Simulation summary

The (110) facet of cubic palladium diselenide (8.8 Å slab) was studied in DFT (PBE), where its average DOS within approximately ±0.2 eV of the Fermi level equals 0.576 states/eV per atom.
Ti incorporated on the Sc sublattice (site 1 of 2) in Sc2InAlN4 in P2/m, monoclinic (-0.5% biaxial strain in the (001) plane (indexed on the ordered cell), 1 in 8) was studied in DFT-LDA, where its unit-cell edge length a equals 5.281 Å, its b-axis length equals 3.118 Å, its unit-cell parameter c equals 5.389 Å, its average bond length at the dopant site (6 nearest neighbors) equals 2.091 Å and its per-atom volume change ΔV/V_0 equals -0.566 %.